DFT results

## CH4EuNaO7P2 in P21/c
r2SCAN+rVV10 results
C 2p PDOS per atom integrated over occupied states: 3.6
centroid of the occupied C 2p PDOS (E_VBM = 0): -4.04 eV
P 3p PDOS per atom integrated over occupied states: 1.2
centroid of the occupied P 3p PDOS (E_VBM = 0): -4.77 eV
O 2p PDOS per atom integrated over occupied states: 5.0
centroid of the occupied O 2p PDOS (E_VBM = 0): -2.60 eV

## Sc6Zn5Ga in Cmmm
r2SCAN results
Ga 4p PDOS per atom integrated over occupied states: 3.0
DOS-weighted average of E − EF over occupied Ga 4p states: -2.25 eV

## AgAu2Sn6 in C2/m
r2SCAN results
Ag 4d PDOS per atom integrated over occupied states: 9.9
DOS-weighted average of E − EF over occupied Ag 4d states: -4.64 eV
Au 5d PDOS per atom integrated over occupied states: 9.6
DOS-weighted average of E − EF over occupied Au 5d states: -5.27 eV
Sn 5s PDOS per atom integrated over occupied states: 1.6
DOS-weighted average of E − EF over occupied Sn 5s states: -7.21 eV

## Na5AlO4 in Pbca
r2SCAN results
Al 3p PDOS per atom integrated over occupied states: 0.8
centroid of the occupied Al 3p PDOS (E_VBM = 0): -2.16 eV
O 2p PDOS per atom integrated over occupied states: 5.3
centroid of the occupied O 2p PDOS (E_VBM = 0): -1.15 eV